Calculated properties

r²SCAN+rVV10 with HSE06 band edges gives hexagonal Ta2GaC(0001) deposited on orthorhombic AlGaN2(100) [wurtzite (11-20)] (remark: this method failed a lab check: a barrier's change between two metals on one substrate) a barrier height ΦBn of 1.42 eV and a barrier height ΦBp of 2.97 eV.

r²SCAN+rVV10 with HSE06 band edges predicts that Pt(001) on Li2O(111) (antifluorite structure) has a barrier height ΦBn of 4.63 eV.

r²SCAN+rVV10 with HSE06 band edges predicts that Ru(0001) on Ti-ended PbTiO3(100) (tetragonal perovskite structure) has a barrier height ΦBn of 0.840 eV.

r²SCAN+rVV10 with HSE06 band edges predicts that orthorhombic yttrium monosilicide (111) deposited on hexagonal aluminum nitride (10-10) (remark: this method failed a lab check: a barrier's change between two metals on one substrate) has a barrier height ΦBn of 2.54 eV and a barrier height ΦBp of 3.11 eV.

r²SCAN+rVV10 with HSE06 band edges predicts that bcc tantalum(111) deposited on rhombohedral alumina(0001) (remark: this method failed a lab check: a barrier's change between two metals on one substrate) has a barrier height ΦBn of 3.61 eV and a barrier height ΦBp of 4.58 eV.

r²SCAN+rVV10 with HSE06 band edges gives zirconium triselenide monolayer in contact with graphite (remark: this method failed a lab check: a barrier's change between two contacts, against spectra) a barrier height ΦBn of 0.381 eV and a barrier height ΦBp of 0.843 eV.

r²SCAN with HSE06 band edges predicts that a trichromium silicide contact to beryllium telluride (001) (remark: this method failed a lab check: a barrier's change between two contacts on one III–V crystal; this method failed a lab check: a barrier's change between two nitrides or other such compounds on Si or Ge) has a barrier height ΦBn of 2.30 eV and a barrier height ΦBp of 0.104 eV.

r²SCAN+rVV10 with HSE06 band edges predicts that bcc molybdenum(110) deposited on orthorhombic strontium stannate (001) (remark: this method failed a lab check: a barrier's change between two metals on one substrate) has a barrier height ΦBn of -0.284 eV and a barrier height ΦBp of 3.86 eV.

r²SCAN+rVV10 with HSE06 band edges predicts that the scandium disilicate (111)/tungsten(110) interface has a barrier height ΦBn of 2.09 eV.

r²SCAN+rVV10 with HSE06 band edges predicts that Mo(110) on TiO2(101) (rutile structure) has a barrier height ΦBn of 0.506 eV.

r²SCAN+rVV10 with HSE06 band edges gives bcc niobium(110) deposited on hexagonal aluminum nitride (11-20), fit 2 (remark: this method failed a lab check: a barrier's change between two metals on one substrate) a barrier height ΦBn of 2.30 eV and a barrier height ΦBp of 3.34 eV.

r²SCAN+rVV10 with HSE06 band edges gives tetragonal dizirconium silicide (211) deposited on hexagonal tungsten disulfide (0001) (remark: this method failed a lab check: a barrier's change between two metals on one substrate) a barrier height ΦBn of 0.591 eV and a barrier height ΦBp of 0.913 eV.

r²SCAN+rVV10 with HSE06 band edges gives fcc gold(100) deposited on cubic gallium arsenide (100), fit 3 (remark: this method failed a lab check: a barrier's change between two metals on one substrate) a barrier height ΦBn of 1.14 eV and a barrier height ΦBp of 0.169 eV. Experiment gives Au on GaAs a Schottky barrier for electrons of 0.9 eV (n-type) and a Schottky barrier for holes of 0.42 eV (300 K, p-type, vacuum-cleaved surface, photoelectric).

r²SCAN+rVV10 with HSE06 band edges predicts that fcc copper(111) deposited on trigonal tin diselenide (0001) (remark: this method failed a lab check: a barrier's change between two metals on one substrate) has a barrier height ΦBn of 0.135 eV and a barrier height ΦBp of 1.13 eV.

r²SCAN+rVV10 with HSE06 band edges predicts that rhombohedral bismuth(01-12) deposited on orthorhombic arsenic pentoxide (110) (remark: this method failed a lab check: a barrier's change between two metals on one substrate) has a barrier height ΦBn of 0.172 eV and a barrier height ΦBp of 3.62 eV.

r²SCAN+rVV10 with HSE06 band edges gives platinum disulfide monolayer in contact with copper(111) (remark: this method failed a lab check: a barrier's change between two contacts, against spectra) a barrier height ΦBn of 1.01 eV and a barrier height ΦBp of 1.64 eV.